DFT results

compound  space group  system  method  remark  result
B2 GaCo  Pm-3m  -  GGA-PBEsol  -  DOS within ~0.2 eV of E_F 0.636 states/eV per atom; avg. Fermi velocity v_F 2.647 10⁵ m/s
ordered Ba0.5Sr0.5HfO3  Fm-3m  -  LDA  doubtful: the cell's symmetry or starting geometry may have kept it from a lower structure  hole effective mass (harmonic mean over directions) 1.284 m_e
SnSi2O6  C2  biaxial ε_∥ = +0.8%, (001) plane  PBE0@PBE  -  computed VBM–CBM gap 5.99 eV
ordered ScGa0.5Al0.5O3  P-6m2  biaxial ε_∥ = -1%, (0001) plane  SevenNet-l3i5 (machine-learned potential)  -  volume per atom 10.9 A^3/atom